cobalt in P6₃/mmc, hexagonal, stretched along [0001] with all other stress components relaxed to a constant 4 GPa hydrostatic pressure, stress and strain in excess of their hydrostatic values by PBEsol -> transverse strain ε_[21̄1̄0] under an applied tensile strain of 1% -0.2 %, transverse strain ε_[21̄1̄0] under an applied tensile strain of 2.5% -0.5 %, transverse strain ε_[21̄1̄0] under an applied tensile strain of 5% -1.0 %, transverse strain ε_[21̄1̄0] under an applied tensile strain of 7.5% -1.4 %, transverse strain ε_[21̄1̄0] under an applied tensile strain of 10% -1.7 %